According to HSE, SrLu2O4 (Pnma) has an average volume per atom of 14.0 Å³ per atom.
According to r2SCAN+U, F6 Gd1 V1 (Fm-3m) has a G of 36 GPa and a Young's modulus E of 94 GPa.